a learned potential, on slabs that it relaxed and DFT didn't run on YCu2O4 [No. 15] finished: area-weighted surface energy of the Wulff shape (MLIP-relaxed slabs, no DFT relaxation) = 1.65 J/m2, Wulff area fraction of the main facet family from slabs relaxed with a machine-learning potential but not with DFT = 26 %, flatness of the equilibrium crystal shape from slabs relaxed with a machine-learning potential rather than DFT = 1.03, elongation of the Wulff polyhedron based on surface slabs relaxed by a machine-learned force field instead of DFT = 1.1, Wulff particle sphericity Ψ (surface slabs relaxed by a machine-learning force field, not DFT) = 0.94
a learned potential, on slabs that it relaxed and DFT didn't run on Pr2TeSe2 [No. 122] finished: area-weighted surface energy of the Wulff shape (MLIP-relaxed slabs, no DFT relaxation) = 0.77 J/m2, Wulff area fraction of the main facet family from slabs relaxed with a machine-learning potential but not with DFT = 32 %, flatness of the equilibrium crystal shape from slabs relaxed with a machine-learning potential rather than DFT = 1, elongation of the Wulff polyhedron based on surface slabs relaxed by a machine-learned force field instead of DFT = 1.03, Wulff particle sphericity Ψ (surface slabs relaxed by a machine-learning force field, not DFT) = 0.97
a learned potential, on slabs that it relaxed and DFT didn't run on KBC7 [No. 47] finished: area-weighted surface energy of the Wulff shape (MLIP-relaxed slabs, no DFT relaxation) = 0.99 J/m2, Wulff area fraction of the main facet family from slabs relaxed with a machine-learning potential but not with DFT = 67 %, flatness of the equilibrium crystal shape from slabs relaxed with a machine-learning potential rather than DFT = 5.88, elongation of the Wulff polyhedron based on surface slabs relaxed by a machine-learned force field instead of DFT = 1.03, Wulff particle sphericity Ψ (surface slabs relaxed by a machine-learning force field, not DFT) = 0.59
a learned potential, on slabs that it relaxed and DFT didn't run on Tm6AgTe2 [P-62m], face: (0 0 1) finished: area-weighted surface energy of the Wulff shape (MLIP-relaxed slabs, no DFT relaxation) = 1.01 J/m2, Wulff area fraction of the main facet family from slabs relaxed with a machine-learning potential but not with DFT = 43 %, flatness of the equilibrium crystal shape from slabs relaxed with a machine-learning potential rather than DFT = 1, elongation of the Wulff polyhedron based on surface slabs relaxed by a machine-learned force field instead of DFT = 1.16, Wulff particle sphericity Ψ (surface slabs relaxed by a machine-learning force field, not DFT) = 0.95, relative area of the {001} form in the equilibrium morphology (slabs optimised with a machine-learning force field, not by DFT) = 8 %
a learned potential, on slabs that it relaxed and DFT didn't run on AlF3 [No. 2] finished: area-weighted surface energy of the Wulff shape (MLIP-relaxed slabs, no DFT relaxation) = 0.76 J/m2, Wulff area fraction of the main facet family from slabs relaxed with a machine-learning potential but not with DFT = 54 %, flatness of the equilibrium crystal shape from slabs relaxed with a machine-learning potential rather than DFT = 2.08, elongation of the Wulff polyhedron based on surface slabs relaxed by a machine-learned force field instead of DFT = 1.14, Wulff particle sphericity Ψ (surface slabs relaxed by a machine-learning force field, not DFT) = 0.78
a learned potential, on slabs that it relaxed and DFT didn't run on CsTa20Te3Se5 [No. 8] finished: area-weighted surface energy of the Wulff shape (MLIP-relaxed slabs, no DFT relaxation) = 0.45 J/m2, Wulff area fraction of the main facet family from slabs relaxed with a machine-learning potential but not with DFT = 79 %, flatness of the equilibrium crystal shape from slabs relaxed with a machine-learning potential rather than DFT = 7.32, elongation of the Wulff polyhedron based on surface slabs relaxed by a machine-learned force field instead of DFT = 1, Wulff particle sphericity Ψ (surface slabs relaxed by a machine-learning force field, not DFT) = 0.52
a learned potential, on slabs that it relaxed and DFT didn't run on Ba3BeO3(O2) [P21] finished: area-weighted surface energy of the Wulff shape (MLIP-relaxed slabs, no DFT relaxation) = 0.61 J/m2, Wulff area fraction of the main facet family from slabs relaxed with a machine-learning potential but not with DFT = 28 %, flatness of the equilibrium crystal shape from slabs relaxed with a machine-learning potential rather than DFT = 1.36, elongation of the Wulff polyhedron based on surface slabs relaxed by a machine-learned force field instead of DFT = 1.41, Wulff particle sphericity Ψ (surface slabs relaxed by a machine-learning force field, not DFT) = 0.87
a learned potential, on slabs that it relaxed and DFT didn't run on KTl3MnV2TeO12 [No. 1] finished: area-weighted surface energy of the Wulff shape (MLIP-relaxed slabs, no DFT relaxation) = 0.40 J/m2, Wulff area fraction of the main facet family from slabs relaxed with a machine-learning potential but not with DFT = 42 %, flatness of the equilibrium crystal shape from slabs relaxed with a machine-learning potential rather than DFT = 2.03, elongation of the Wulff polyhedron based on surface slabs relaxed by a machine-learned force field instead of DFT = 1.26, Wulff particle sphericity Ψ (surface slabs relaxed by a machine-learning force field, not DFT) = 0.79
a learned potential, on slabs that it relaxed and DFT didn't run on ScNb3O6 [P6322] finished: area-weighted surface energy of the Wulff shape (MLIP-relaxed slabs, no DFT relaxation) = 2.19 J/m2, Wulff area fraction of the main facet family from slabs relaxed with a machine-learning potential but not with DFT = 27 %, flatness of the equilibrium crystal shape from slabs relaxed with a machine-learning potential rather than DFT = 1.1, elongation of the Wulff polyhedron based on surface slabs relaxed by a machine-learned force field instead of DFT = 1, Wulff particle sphericity Ψ (surface slabs relaxed by a machine-learning force field, not DFT) = 0.96
a learned potential, on slabs that it relaxed and DFT didn't run on Sc2CI [P63/mmc], face: (0 0 1) finished: area-weighted surface energy of the Wulff shape (MLIP-relaxed slabs, no DFT relaxation) = 0.80 J/m2, Wulff area fraction of the main facet family from slabs relaxed with a machine-learning potential but not with DFT = 46 %, flatness of the equilibrium crystal shape from slabs relaxed with a machine-learning potential rather than DFT = 2.38, elongation of the Wulff polyhedron based on surface slabs relaxed by a machine-learned force field instead of DFT = 1, Wulff particle sphericity Ψ (surface slabs relaxed by a machine-learning force field, not DFT) = 0.84, relative area of the {001} form in the equilibrium morphology (slabs optimised with a machine-learning force field, not by DFT) = 46 %
a learned potential, on slabs that it relaxed and DFT didn't run on Sn [Ia-3] finished: area-weighted surface energy of the Wulff shape (MLIP-relaxed slabs, no DFT relaxation) = 0.64 J/m2, Wulff area fraction of the main facet family from slabs relaxed with a machine-learning potential but not with DFT = 33 %, flatness of the equilibrium crystal shape from slabs relaxed with a machine-learning potential rather than DFT = 1, elongation of the Wulff polyhedron based on surface slabs relaxed by a machine-learned force field instead of DFT = 1, Wulff particle sphericity Ψ (surface slabs relaxed by a machine-learning force field, not DFT) = 0.98
a learned potential, on slabs that it relaxed and DFT didn't run on Cs2Sc6S9 [No. 162], face: (2 -1 4) finished: area-weighted surface energy of the Wulff shape (MLIP-relaxed slabs, no DFT relaxation) = 0.42 J/m2, Wulff area fraction of the main facet family from slabs relaxed with a machine-learning potential but not with DFT = 47 %, flatness of the equilibrium crystal shape from slabs relaxed with a machine-learning potential rather than DFT = 2.62, elongation of the Wulff polyhedron based on surface slabs relaxed by a machine-learned force field instead of DFT = 1, Wulff particle sphericity Ψ (surface slabs relaxed by a machine-learning force field, not DFT) = 0.76, area fraction of {2−14} facets in the Wulff shape (MLIP-relaxed slabs, no DFT relaxation) = 15 %